First-principles data

Calculations on the YCuS$_2$ (100)/AlInAs$_2$ (100) [zincblende (110)] interface with r2SCAN+rVV10 yield a work of separation of 0.448 J/m², a shortest distance across of 2.29 Å and an interface dipole of -0.291 eV.

Calculations on the Ba$_2$MgWO$_6$ (100)/BaH$_2$ (100) interface with r2SCAN+rVV10 yield a work of separation of 1.77 J/m², a shortest distance across of 1.86 Å and an interface dipole of 0.0411 eV.

With r2SCAN+rVV10, we obtain for the TiSe (10$\bar{1}$0)/YTaO$_4$ (11$\bar{1}$) interface (remark: this method failed a lab check: work of separation) a work of separation of 0.955 J/m².

Calculations on the Ni$_3$P (110)/TmMg (110) interface with r2SCAN+rVV10 yield a work of separation of 3.20 J/m², a shortest distance across of 2.56 Å and a contact potential of 1.05 eV.

With r2SCAN+rVV10, we obtain for the P$_2$O$_5$ (100)/SrTiO$_3$ (110) interface a work of separation of 1.12 J/m², a shortest distance across of 1.50 Å and an interface dipole of 1.66 eV.

With r2SCAN+rVV10, we obtain for the Ag (110)/CaZn$_2$As$_2$ (0001) interface (remark: this method failed a lab check: work of separation) a work of separation of 1.27 J/m².

With r2SCAN+rVV10, we obtain for the Ti$_3$AlC$_2$ (0001)/PtSb (10$\bar{1}$0) interface a work of separation of 3.33 J/m², a shortest distance across of 2.67 Å and a contact potential of 0.0118 eV.

With r2SCAN+rVV10, we obtain for Fm-3m Rh(110) on Pa-3 MgSe2(110) (remark: this method failed a lab check: work of separation) a work of separation of 2.88 J/m².

Calculations on the ZrN (100)/CaO (100) interface with r2SCAN+rVV10 (remark: this method failed a lab check: work of separation) yield a work of separation of 2.55 J/m².

Calculations on P-3m1 CaZn2P2(0001) on P63/mmc WSe2(0001) with r2SCAN+rVV10 yield a work of separation of 0.413 J/m², a shortest distance across of 3.02 Å and an interface dipole of 0.0629 eV.

With r2SCAN+rVV10, we obtain for P63/mmc Hf(10-10) on Ima2 Ca2Al2O5(110) (remark: this method failed a lab check: work of separation) a work of separation of 2.18 J/m².

With r2SCAN+rVV10, we obtain for the Si$_2$CN$_4$ (100)/Cu$_2$HgSiTe$_4$ (110) interface a work of separation of 0.443 J/m², a shortest distance across of 1.91 Å and an interface dipole of 0.189 eV.

Calculations on the SrTiO$_3$ (110)/InGaO$_3$ (11$\bar{2}$0) interface with r2SCAN+rVV10 yield a work of separation of 1.55 J/m², a shortest distance across of 1.91 Å and an interface dipole of 0.502 eV.

Calculations on Fm-3m Pt(111) on Fm-3m YB12(111) with r2SCAN+rVV10 yield a work of separation of 5.01 J/m², a shortest distance across of 2.20 Å and a contact potential of -0.349 eV.

With r2SCAN+rVV10, we obtain for the VB$_2$ (10$\bar{1}$2)/LaSn$_3$ (100) interface a work of separation of 2.65 J/m², a shortest distance across of 2.52 Å and a contact potential of -0.610 eV.

With r2SCAN+rVV10, we obtain for Fm-3m CaTe(100) on P63mc MgTe(10-10) a work of separation of 0.373 J/m², a shortest distance across of 2.97 Å and an interface dipole of -1.24 eV.